{"compound": "TiN(111) with NH adsorbed at 100% of the lattice positions that the next N atoms would occupy", "system": "intact adsorbed RuO4, coverage 1.08 per nm²", "method": "r2SCAN on r2SCAN+rVV10 geometries", "remark": "an idealized termination; a bond of the surface opens", "Φ_(surface+adsorbate) [eV]": 4.86}
{"compound": "bare C54-TiSi2(001)", "system": "reacted ZrCp(NMe2)3 (split into C9H17N2Zr (on Si and Ti) and C2H6N (on Ti)), coverage 0.64 per nm²", "method": "r2SCAN on r2SCAN+rVV10 geometries", "remark": "the thin slab distorts; the surface is metastable, as it has a lower form; other products may be lower", "Φ_(surface+adsorbate) [eV]": 3.32}
{"compound": "Ru(0001) fully covered with fcc-site H", "system": "reacted Hf(OEt)4 (turned into C8H21HfO4 (with H from the slab, on Ru)), coverage 0.63 per nm²", "method": "r2SCAN on r2SCAN+rVV10 geometries", "remark": "other products may be lower", "Φ_(surface+adsorbate) [eV]": 4.25}
{"compound": "Ir(111) surface with a 1/4 ML (2×2) oxygen overlayer in fcc hollow sites", "system": "intact adsorbed SiH2(NMe2)2, coverage 0.98 per nm²", "method": "r2SCAN on r2SCAN+rVV10 geometries", "remark": "at best metastable, as a reacted form is lower", "Φ_(surface+adsorbate) [eV]": 4.26}
{"compound": "bare Cu(111)", "system": "intact adsorbed HNEt2, coverage 1.14 per nm²", "method": "r2SCAN on r2SCAN+rVV10 geometries", "Φ_(surface+adsorbate) [eV]": 3.57}